Calculated properties

[HSE06 hybrid DFT] monoclinic HfO₂ (P2₁/c), hafnium-site sodium, charge -2, spin 1/2, about C1 symmetry, nucleus: Hf with 7 O at 1.98 to 2.28 Å, 4.68 Å from the atom with the most spin (remark: this charge is never the stable one; the isotropic part lacks core polarization): isotropic component of the ¹⁷⁷Hf hyperfine tensor = 1.96 MHz, dipolar ¹⁷⁷Hf hyperfine coupling constant T (A∥ = a_iso + 2T) = 0.29 MHz